According to rev-vdW-DF2, the band of the antisymmetric C-H stretch of CH3 bonded to O (4 modes per cell) at the reacting site after the step O-Hf(OMe)3* + H2O → O-Hf(OH)(OMe)2* + MeOH (earlier: Hf(OMe)4 monomer binds at O-H and loses OMe as MeOH) on α-cristobalite SiO2(101) with 4.9 single silanols per nm² (1.6 nm² cell) (remark: such values missed their lab check in r2SCAN+rVV10; the product may have lower forms) has an intensity-weighted band centre (harmonic) of 2975 cm⁻¹.